First-principles data

[r2SCAN+rVV10] (001)-oriented polar orthorhombic Hf₀.₅Zr₀.₅O₂ (space group Pca2_1) between short-circuited (110)-oriented iridium electrodes, 8 cation planes thick, ordered alloy, fcc Ir strained to fit the film, abrupt single-domain model, polarization counted from cubic fluorite, polarized from bottom to top, with one O moved from the film's outermost layer into the electrode at the top interface, one per 79 Å², neutral cell, planes counted from the interface that the polarization points away from (remark: not checked against measurements; an electrode reconstructed; the defect is spread over several sites): ΔE_band relative to E_F at cation plane no. 1 (defective − defect-free) = -0.03 eV, ΔE_band relative to E_F at cation plane no. 2 (defective − defect-free) = -0.03 eV, ΔE_band relative to E_F at cation plane no. 3 (defective − defect-free) = -0.04 eV, ΔE_band relative to E_F at cation plane no. 4 (defective − defect-free) = -0.05 eV, ΔE_band relative to E_F at cation plane no. 5 (defective − defect-free) = -0.06 eV, ΔE_band relative to E_F at cation plane no. 6 (defective − defect-free) = -0.07 eV
[r2SCAN+rVV10] a shorted capacitor of polar (Pca21) Hf0.5Zr0.5O2 (111) between Ru(0001) electrodes, 6 cation planes thick, ordered alloy, hcp Ru strained to fit the film, abrupt single-domain model, polarization counted from cubic fluorite, polarized from bottom to top, with one O vacancy just under cation plane 2 from the bottom (by its place in the cubic fluorite), on a site that is fourfold in the bulk, one per 45 Å², neutral cell, planes counted from the interface that the polarization points away from (remark: not checked against measurements): ΔE_band relative to E_F at cation plane no. 1 (defective − defect-free) = -0.26 eV, ΔE_band relative to E_F at cation plane no. 2 (defective − defect-free) = -0.81 eV, ΔE_band relative to E_F at cation plane no. 3 (defective − defect-free) = -0.70 eV, ΔE_band relative to E_F at cation plane no. 4 (defective − defect-free) = -0.47 eV, ΔE_band relative to E_F at cation plane no. 5 (defective − defect-free) = -0.24 eV, ΔE_band relative to E_F at cation plane no. 6 (defective − defect-free) = -0.05 eV
[r2SCAN+rVV10] Rh(111)/Pca2_1-Hf₀.₅Zr₀.₅O₂(111)/Rh(111) junction in short circuit, 6 cation planes thick, ordered alloy, fcc Rh strained to fit the film, abrupt single-domain model, polarization counted from cubic fluorite, polarized from bottom to top, with one O vacancy in the outermost layer at the bottom interface, one per 45 Å², neutral cell, planes counted from the interface that the polarization points away from (remark: not checked against measurements): ΔE_band relative to E_F at cation plane no. 1 (defective − defect-free) = -0.08 eV, ΔE_band relative to E_F at cation plane no. 2 (defective − defect-free) = -0.19 eV, ΔE_band relative to E_F at cation plane no. 3 (defective − defect-free) = -0.14 eV, ΔE_band relative to E_F at cation plane no. 4 (defective − defect-free) = -0.09 eV, ΔE_band relative to E_F at cation plane no. 5 (defective − defect-free) = -0.05 eV, ΔE_band relative to E_F at cation plane no. 6 (defective − defect-free) = -0.02 eV